Simulation summary

1. Mg6S2SeTe3 (space group P-62m): HSE06+D3(BJ) (remark: doubtful: it includes the strain energy of another functional's geometry) formation energy referenced to the P-6m2 phases of Mg2STe and Mg2SeTe -0.116 meV/atom